DFT results

HSE06 (relaxed in HSE06) gives the N_O defect in melt-quenched amorphous InGaZnO4 (quench rate: 270 K/ps) (on a fourfold-coordinated O site with Zn (1.87, 1.98 Å) and In (2.08, 2.22 Å) neighbors in the defect-free host) (remark: a learned potential made the glass; not checked against measurements, and a related check on crystals missed; the RPA puts such levels lower in energy; one site in one model; includes a lasting rearrangement of the glass) a (-1/+1) charge transition level below the CBM of 0.72 eV.

HSE06 (relaxed in HSE06) gives a-InGaZnO (In:Ga:Zn = 5:1:6) with one O atom replaced by F (mean value over the sites) (remark: a learned potential made the glass; not checked against measurements; some sites trap no further electrons; some of its traps are shallow in r2SCAN, and may ionise in a larger cell) a (-1/+1) charge transition level below the CBM of -0.88 eV.

r²SCAN gives F on O's site in amorphous In-Ga-Zn oxide (In:Ga:Zn = 2:1:2) (mean over sites) (remark: a learned potential made the glass; not checked against measurements; some sites trap no further electrons; some of its traps are shallow in r2SCAN, and may ionise in a larger cell) a (-1/+1) charge transition level below the CBM of -1.11 eV.

r²SCAN gives N on O's site in amorphous In-Ga-Zn oxide (In:Ga:Zn = 10:1:1) (at an O site originally bonded to In at 2.09 Å, In at 2.15 Å, In at 2.26 Å, In at 2.42 Å) (remark: a learned potential made the glass; not checked against measurements, and a related check on crystals missed; a single hole may be bound too weakly; one site in one model; includes a lasting rearrangement of the glass) a (0/+1) charge transition level below the CBM of 0.36 eV and a (0/+1) charge transition level above the VBM of 0.67 eV.